Simulation summary

At the HSE06 level, interstitial Ag (Ag_i) in bromellite (BeO) (remark: a lower state may be missing; the carriers may be the host's own; less sure for a partly filled d or f shell; the host's gap may be too narrow; this method missed its lab check) shows an E(2+/1+) - E_VBM of 1.49 eV and an E_CBM - E(2+/1+) of 8.07 eV.

According to r2SCAN, an extra Ni atom in amorphous silicon oxycarbide with 9% C and no H (mean over cells' lowest sites) (remark: not checked against measurements; the glass is a bond-switching model) has an E(2+/1+) - E_VBM of 1.00 eV, an E(1+/0) - E_VBM of 2.31 eV and an E(0/1−) - E_VBM of 3.61 eV.

According to DD-RSH-CAM, a Re atom occupying an Al lattice site (Re_Al) in GaAl3P4 (P-43m) (an ordered alloy) (remark: spin-orbit coupling matters here, and is left out; less sure for a partly filled d or f shell) has an E(2+/1+) - E_VBM of 0.33 eV, an E_CBM - E(2+/1+) of 2.13 eV, an E(1+/0) - E_VBM of 0.93 eV, an E_CBM - E(1+/0) of 1.53 eV, an E(0/1−) - E_VBM of 2.22 eV and an E_CBM - E(0/1−) of 0.24 eV.

At the HSE06 level, a pair made of an In atom occupying a Hf lattice site and a S atom occupying an O lattice site (In_Hf–S_O) in baddeleyite-type HfO2 (in its lowest form at each charge) (remark: its two charges lie on unlike sites or axes; not checked against measurements) shows an E(3+/1+) - E_VBM of 1.82 eV, a pressure coefficient of the (+3/+1) transition level relative to the valence band maximum of -17 meV/GPa and a pressure dependence of the (+3/+1) level depth below E_C, d(E_C − E_T)/dP of 18 meV/GPa.

According to HSE06, Ta on Ga's site in zinc-blende GaP (F-43m) (net spin 0 μB at charge +2 and 1 μB at charge +1) has an E(2+/1+) - E_VBM of 0.31 eV and an E_CBM - E(2+/1+) of 1.95 eV.

At the HSE06 level, Ga on In's site next to N on O's site in bixbyite In2O3 (Ia-3) (in its lowest form at each charge) (remark: its two charges lie on unlike sites or axes; not checked against measurements) shows an E(1+/0) - E_VBM of 1.95 eV, a pressure coefficient of the (+1/0) transition level relative to the valence band maximum of -10 meV/GPa and a pressure dependence of the (+1/0) level depth below E_C, d(E_C − E_T)/dP of 47 meV/GPa.

According to DD-r2SCAN, a pair made of C at a substitutional site and interstitial N (C_Si–N_i) in diamond cubic Si (Fd-3m) (net spin 0 μB at charge +1 and 1 μB at charge 0) has an E(1+/0) - E_VBM of 0.36 eV and an E_CBM - E(1+/0) of 0.79 eV.

According to DD-r2SCAN, a pair made of a S atom occupying an As lattice site and interstitial H (S_As–H_i) in zinc blende GaAs (net spin 0 μB at charge +2 and 1 μB at charge +1, in a metastable form at charge +1) (remark: one charge is never the lowest (negative U); the pair isn't bound at some charges) has an E(2+/1+) - E_VBM of 0.87 eV and an E_CBM - E(2+/1+) of 0.48 eV.

At the r2SCAN+rVV10 + spin-orbit coupling level, Mo-site Fe paired with a neighbouring Se vacancy in free-standing ML 2H-MoSe2 (remark: such values missed their lab check) shows an E(1−/2−) - E_VBM of 1.93 eV, an E_CBM - E(1−/2−) of -0.47 eV and an ε(-1/-2) vs. vacuum of -3.55 eV.

According to r2SCAN, a pair made of a Fe atom occupying a Ga lattice site and a Li atom occupying a Ga lattice site (Fe_Ga–Li_Ga) in β-Ga2O3 (C2/m) (in its lowest form at each charge) (remark: its two charges lie on unlike sites or axes; not checked against measurements) has an E(1−/2−) - E_VBM of 1.56 eV, a pressure coefficient of the (-1/-2) transition level relative to the valence band maximum of 33 meV/GPa and a pressure dependence of the (-1/-2) level depth below E_C, d(E_C − E_T)/dP of 12 meV/GPa.

According to r2SCAN with HSE06 band edges, interstitial C in Zn2SnO4 (P4122) (remark: a lower state may be missing; an unsure finite-size correction; the host's gap may be too narrow) has an E(4+/2+) - E_VBM of 1.96 eV and an E_CBM - E(4+/2+) of 1.31 eV.

According to r2SCAN, Co_i in amorphous LaAlO3 (mean over cells' lowest sites) (remark: not checked against measurements; a learned potential made the glass) has an E(3+/2+) - E_VBM of 1.06 eV, an E(2+/1+) - E_VBM of 2.47 eV, an E(1+/0) - E_VBM of 3.13 eV and an E(0/1−) - E_VBM of 3.76 eV.

According to DD-r2SCAN, a pair made of a S atom occupying a P lattice site and interstitial H (S_P–H_i) in cubic InP (F-43m) (in its lowest form at each charge) (remark: the pair may not be bound) has an E(2+/0) - E_VBM of 0.81 eV, a pressure coefficient of the (+2/0) transition level relative to the valence band maximum of -37 meV/GPa and a pressure dependence of the (+2/0) level depth below E_C, d(E_C − E_T)/dP of 125 meV/GPa.

At the r2SCAN+rVV10 + spin-orbit coupling level, OH on Se's site in free-standing monolayer WSe2 (2H) under 2% biaxial compression (remark: such values missed their lab check) shows an E(1+/0) - E_VBM of 0.89 eV, an E_CBM - E(1+/0) of 0.53 eV, an ε(+1/0) vs. vacuum of -4.13 eV, an E(0/1−) - E_VBM of 1.47 eV, an E_CBM - E(0/1−) of -0.04 eV and an ε(0/-1) vs. vacuum of -3.56 eV.

At the HSE06 level, a Sc atom occupying an As lattice site (Sc_As) in monoclinic As2Se3 (P2_1/c) (on the 4e site with 3 Se neighbours at a mean 2.42 Å) (remark: less sure for a partly filled d or f shell; a charge may not be stable) shows an E(2+/0) - E_VBM of 0.27 eV and an E_CBM - E(2+/0) of 1.77 eV.

At the DD-r2SCAN level, a pair made of a Fe atom occupying a Ga lattice site and interstitial F (Fe_Ga–F_i) in hexagonal GaN (net spin 3 μB at charge +1 and 4 μB at charge 0, in a metastable form at charge +1) (remark: the same atoms are lower as another defect; the pair isn't bound at some charges) shows an E(1+/0) - E_VBM of 0.18 eV and an E_CBM - E(1+/0) of 3.51 eV.

At the G0W0 from r2SCAN + r2SCAN relaxation energies level, a F atom occupying a P lattice site (F_P) in InAlP2 (P-4m2) (remark: not converged with the cell's size; not checked against measurements) shows an E(2+/0) - E_VBM of 0.72 eV.

According to r2SCAN+rVV10 with HSE06 band edges, a Si atom occupying a Se lattice site (Si_Se) in Ge4SeS3 (P-1) (an ordered alloy) (remark: a charge may not be stable) has an E(4+/2+) - E_VBM of 0.06 eV, an E_CBM - E(4+/2+) of 1.56 eV, an E(2+/1+) - E_VBM of 0.20 eV, an E_CBM - E(2+/1+) of 1.42 eV, an E(1+/0) - E_VBM of 0.32 eV and an E_CBM - E(1+/0) of 1.30 eV.

According to PBEsol on r2SCAN geometries, Ni_i in a-SiOCN:H (11% H) (mean over cells' lowest sites) (remark: not checked against measurements; the glass is a bond-switching model; inside a band) has an E(2+/1+) - E_VBM of -0.07 eV.

According to DD-RSH-CAM, a Cu atom occupying an Al lattice site (Cu_Al) in Al4Sb3As (P-43m) (an ordered alloy) (remark: spin-orbit coupling matters here, and is left out; less sure for a partly filled d or f shell; this method missed its lab check) has an E(0/1−) - E_VBM of 0.36 eV, an E_CBM - E(0/1−) of 1.12 eV, an E(1−/2−) - E_VBM of 0.84 eV and an E_CBM - E(1−/2−) of 0.63 eV.

According to HSE06, Li on Zn's site next to N on O's site in InGaZnO4 (P2/m) (with its cations ordered, on the O site with 2 Ga + 2 Zn neighbours at a mean 2.03 Å, net spin 2 μB at charge +2 and 1 μB at charge +1, in a metastable form at charge +1) (remark: one charge is never the lowest (negative U)) has an E(2+/1+) - E_VBM of 1.15 eV and an E_CBM - E(2+/1+) of 1.87 eV.

According to G0W0 from r2SCAN + r2SCAN relaxation energies, a B atom occupying a N lattice site (B_N) in ScAl7N8 (Cm) (an ordered alloy, on the 2a site with 4 Al neighbours at a mean 1.94 Å) (remark: an unsure finite-size correction; the host's gap may be too narrow; not converged with the cell's size; not checked against measurements) has an E(6+/5+) - E_VBM of 1.01 eV and an E(5+/4+) - E_VBM of 1.24 eV.

At the HSE06 level, an Ru atom at an interstitial site inside a suspended 2H-WS2 monolayer (remark: the same atoms are lower as another defect; its charges may be different centres; such values missed their lab check) shows an E(1+/0) - E_VBM of 0.47 eV, an E_CBM - E(1+/0) of 1.90 eV, an ε(+1/0) vs. vacuum of -5.65 eV, an E(0/1−) - E_VBM of 2.52 eV, an E_CBM - E(0/1−) of -0.16 eV and an ε(0/-1) vs. vacuum of -3.59 eV.

At the DD-r2SCAN level, a native N interstitial (N_i) in cubic BN (net spin 1 μB at charge 0 and 0 μB at charge -1) shows an E(0/1−) - E_VBM of 3.71 eV and an E_CBM - E(0/1−) of 2.97 eV.

According to HSE06, Se-site Sb in free-standing 1T-SnSe2 single layer (remark: a charge is only barely stable; such values missed their lab check) has an E(1+/1−) - E_VBM of 1.29 eV, an E_CBM - E(1+/1−) of 0.23 eV and an ε(+1/-1) vs. vacuum of -5.29 eV.

According to r2SCAN with HSE06 band edges, a Pd atom occupying a Zr lattice site (Pd_Zr) in HfZrO4 (Cmmm) (remark: less sure for a partly filled d or f shell; a charge may not be stable; the host's gap may be too narrow) has an E(3−/4−) - E_VBM of 4.25 eV and an E_CBM - E(3−/4−) of 1.05 eV.

At the dielectric-dependent range-separated hybrid r2SCAN level, Mo-site Co paired with a neighbouring Te vacancy in free-standing ML 2H-MoTe2 (remark: such values missed their lab check) shows an E(0/1−) - E_VBM of 1.12 eV, an E_CBM - E(0/1−) of 0.78 eV, an ε(0/-1) vs. vacuum of -4.27 eV, an E(1−/2−) - E_VBM of 1.60 eV, an E_CBM - E(1−/2−) of 0.30 eV and an ε(-1/-2) vs. vacuum of -3.80 eV.

At the DD-RSH-CAM level, K on Nb's site in ferroelectric LiNbO3 (R3c) shows an E(2−/4−) - E_VBM of 3.09 eV and an E_CBM - E(2−/4−) of 3.10 eV.

According to DD-r2SCAN, a pair made of a B atom occupying a Si lattice site and a Mg atom occupying a Si lattice site (B_Si–Mg_Si) in 4H-SiC (in its lowest form at each charge) (remark: the spin is unsure; not checked against measurements) has an E(1−/2−) - E_VBM of 1.28 eV, a pressure coefficient of the (-1/-2) transition level relative to the valence band maximum of 3 meV/GPa and a pressure dependence of the (-1/-2) level depth below E_C, d(E_C − E_T)/dP of 0 meV/GPa.

At the r2SCAN level, a pair made of an Al atom occupying a Si lattice site and interstitial F (Al_Si–F_i) in α-quartz SiO2 (net spin 0 μB at charge 0 and 1 μB at charge -1) (remark: the same atoms are lower as another defect; this method missed its lab check) shows an E(0/1−) - E_VBM of 1.36 eV and an E_CBM - E(0/1−) of 5.25 eV.

At the r2SCAN level, the Zn vacancy (V_Zn) in zinc blende ZnTe (net spin 0 μB at charge 0 and 1 μB at charge -1) (remark: the spin is unsure; one charge would lose its carrier to a band; this method missed its lab check) shows an E(0/1−) - E_VBM of -0.24 eV and an E_CBM - E(0/1−) of 2.04 eV.

According to r2SCAN, Ga_i in amorphous LaAlO3 (mean over cells' lowest sites) (remark: not checked against measurements; a learned potential made the glass) has an E(3+/1+) - E_VBM of 2.35 eV.